First-principles data

We ran learned potential, on a structure that it relaxed and DFT didn't on the (109) facet of CoNi2Os2Pt4 (space group #139) (slab: large) and found that its machine-learning force field (MLFF) adsorption energy ΔE_ads of N at a geometry relaxed only with the MLFF is -0.42 eV, its machine-learning force field (MLFF) adsorption energy ΔE_ads of O at a geometry relaxed only with the MLFF is 0.16 eV and its E_ads(N) − E_ads(O) from an MLIP (MLIP-relaxed structure, no DFT relaxation) is -0.58 eV. When the (11-20) facet of Al3Ni4Ti (space group #166) (slab: large) is calculated with learned potential, on a structure that it relaxed and DFT didn't, the machine-learning force field (MLFF) adsorption energy ΔE_ads of N at a geometry relaxed only with the MLFF is -0.91 eV. When the (001) facet of O5Ti4 (space group #87) is calculated with learned potential, on a structure that it relaxed and DFT didn't, the machine-learning force field (MLFF) adsorption energy ΔE_ads of N at a geometry relaxed only with the MLFF is 0.30 eV.